Formula & Symmetry & Method & Volume [Å³/atom] \\
\hline
BaScSi & P4/nmm & r2SCAN+rVV10 & 28.9 \\
Re8OsPt & Pm & r²SCAN & 14.6 \\
Ge$_2$As$_2$S$_7$ & Pc & r²SCAN & 30.2 \\
YAuTe$_2$ & P$\bar{4}$2$_1$m & r²SCAN & 28.9 \\